Calculated properties

Compound  Space group  Case  Method  Remark  Result
3R-tungsten diselenide  #160  Tb atom occupying a W lattice site (Tb_W)  r2SCAN+rVV10 with HSE06 band edges  further charges may be stable; 4f levels left out  acceptor ionization energy (0/-) 0.26 eV; charge-state transition level (0/-) under the CBM 1.28 eV
alpha-aluminium oxide  -  Cl atom occupying an O lattice site complexed with a missing Al atom (Cl_O–V_Al)  hybrid DFT (HSE06)  Cl_O–v_Al can rearrange into a lower defect; v_Al can rearrange into a lower defect  binding energy Eb for (Cl_O–V_Al)^+ from Cl_O^+ + V_Al^0 (energy released on pairing) 2.95 eV; binding energy Eb for (Cl_O–V_Al)^0 from Cl_O^+ + V_Al^- (energy released on pairing) 3.16 eV; binding energy Eb for (Cl_O–V_Al)^- from Cl_O^+ + V_Al^2- (energy released on pairing) 3.10 eV; binding energy Eb for (Cl_O–V_Al)^2- from Cl_O^+ + V_Al^3- (energy released on pairing) 2.92 eV